Simulation summary

We ran DFT-HSE06 on the platinum interstitial (Pt_i) in boron carbide in Cm, #8 and found that its distance from the Pt atom to its nearest neighbour, B (charge +2) is 1.97 Å, its distance from the Pt atom to its nearest neighbour, B (charge +1) is 1.96 Å, its distance from the Pt atom to its nearest neighbour, B (charge 0) is 2.01 Å and its distance from the Pt atom to its nearest neighbour, B (charge -2) is 1.99 Å.